{"compound": "Mn at the Σ5 (310)[001] symmetric tilt grain boundary in fcc Ir", "system": "substituting for Ir 1.8 Å from the boundary plane, one solute atom per 0.94 nm²", "method": "r²SCAN", "remark": "this method missed its lab check", "impurity segregation energy with respect to the substitutional position in bulk Ir (negative = attractive) [eV]": 0.03}